o-hafnium(IV) oxide [Pca21, no. 29], (C_O + F_O) complex, charge 0, spin 1/2, on the O site with 3 Hf at a mean 2.10 Å and the O site with 4 Hf at a mean 2.18 Å, about C1 symmetry, nucleus: Hf with 6 O at 2.04 to 2.29 Å and 1 C at 2.23 Å, 2.23 Å from the atom with the most spin by HSE06 (remark: this charge is never the stable one; the electron may be partly the host's own; the isotropic part lacks core polarization) → ¹⁷⁷Hf HFC principal value Aii (lowest in magnitude) 42.7 MHz, ¹⁷⁷Hf A-tensor eigenvalue of intermediate magnitude 45.5 MHz, ¹⁷⁷Hf principal hyperfine coupling constant (largest in magnitude) 64.0 MHz